Computed values

At the HSE06 level, ordered PtS0.5Se0.5 [P-4m2] ([110] axis strained uniaxially by -3%) (remark: without LO-TO splitting) shows a highest zone-center phonon frequency of 438 cm-1.

According to PET-OMat-S (machine-learned potential), CdHg4Zn3S8 [P3m1] (remark: without LO-TO splitting) has a highest zone-center phonon frequency of 312 cm-1.

According to HSE06, Ti3Mo3Ge2Si [P-62m] (-1% uniaxial strain along [0001]) (remark: without LO-TO splitting) has a highest zone-center phonon frequency of 454 cm-1.

At the MACE-MPA-0+D3(BJ) (machine-learned potential) level, SrAl2S4 [I422] (remark: without LO-TO splitting) shows a highest zone-center phonon frequency of 510 cm-1.

According to MACE-MPA-0 (machine-learned potential), Ga2Sc2BN5 [Imm2] (remark: without LO-TO splitting) has a highest zone-center phonon frequency of 843 cm-1.

According to HSE06, InB3P2Sb2 [P-4m2] (remark: without LO-TO splitting) has a highest zone-center phonon frequency of 659 cm-1.

According to PBEsol, Fe2MnPd [Cmmm] (remark: not the ground state; without LO-TO splitting) has a highest zone-center phonon frequency of 301 cm-1.

According to HSE06, ZrTe [P-6m2] (+0.75% uniaxial strain along [11-20]) (remark: without LO-TO splitting) has a highest zone-center phonon frequency of 212 cm-1.

At the PBEsol level, CdAs2 [I4_122] ([110] axis strained uniaxially by -1.6%) (remark: without LO-TO splitting) shows a highest zone-center phonon frequency of 254 cm-1.

At the HSE06 level, Mg3Mn2HgS6 [P3m1] (remark: not the ground state; without LO-TO splitting) shows a highest zone-center phonon frequency of 397 cm-1.

According to rVV10, Sn2PtS4Se2 [P3m1] (remark: without LO-TO splitting) has a highest zone-center phonon frequency of 315 cm-1.

According to PBEsol, InGa3P3Sb [R3m] (+0.5% biaxial strain in the (0001) plane) (remark: without LO-TO splitting) has a highest zone-center phonon frequency of 356 cm-1.

At the PBEsol level, BaAuCdGe2 [I-4m2] (remark: without LO-TO splitting) shows a highest zone-center phonon frequency of 200 cm-1.

At the PBEsol level, HfVW2 [Cmmm] (remark: without LO-TO splitting) shows a highest zone-center phonon frequency of 257 cm-1.

According to r2SCAN, SnPb3STeSe2 [Pmm2] (uniaxially strained by +2% along [100], zero transverse strain) (remark: without LO-TO splitting) has a highest zone-center phonon frequency of 202 cm-1.

According to PBEsol, HfTaNbC2 [Imm2] (-2% biaxial strain in the (001) plane) (remark: without LO-TO splitting) has a highest zone-center phonon frequency of 700 cm-1.

According to r2SCAN, AgCuAl2Te4 [I-4] (+3% equibiaxial strain in (100), other strain components zero) (remark: without LO-TO splitting) has a highest zone-center phonon frequency of 298 cm-1.

At the PBEsol+D3(BJ) level, ordered Sr0.25Ca0.75O [Pm-3m] (+3% equibiaxial strain in (001), other strain components zero) (remark: without LO-TO splitting) shows a highest zone-center phonon frequency of 408 cm-1.

According to PBEsol, ordered Si0.5Ge0.125Sn0.375 [Pmm2] ((010) biaxial strain, ε = +0.8%) (remark: without LO-TO splitting) has a highest zone-center phonon frequency of 423 cm-1.

At the r2SCAN level, In2AlN3 [P63mc] (remark: without LO-TO splitting) shows a highest zone-center phonon frequency of 804 cm-1.

According to PBEsol, Mg2BeS3 [Cc] (+4.5% shear strain between [010] and [001]) (remark: without LO-TO splitting) has a highest zone-center phonon frequency of 529 cm-1.

At the rigid-ion Morse (force field) level, SrMgO2 [P4/nmm] (remark: without LO-TO splitting) shows a highest zone-center phonon frequency of 675 cm-1.

At the SevenNet-0 (machine-learned potential) level, Sc3Se2S [Immm] (+2% uniaxial strain along [001]) (remark: without LO-TO splitting) shows a highest zone-center phonon frequency of 257 cm-1.

At the PET-OMAD-S (machine-learned potential) level, HfTaNi4Si4 [Cmmm] (remark: without LO-TO splitting) shows a highest zone-center phonon frequency of 545 cm-1.